DFT results

Crystal  Space group  Theory  Remark  Result
In₂CdGeP₄  I4̄2m, no. 121  r2SCAN+rVV10  -  largest principal value of the r2SCAN BTE lattice thermal conductivity tensor at 300 K 20.23 W/(m K)
Nb₃Te₂  I4/mmm, no. 139  r²SCAN  -  ρ(300 K) 35.5 μΩ-cm
AlZnSc  Immm, no. 71  r²SCAN  the magnetic order is undecided  magnetic moment 0.05 μB per atom
SrSiO3  P-1  r²SCAN  -  theoretical band-gap energy 5.15 eV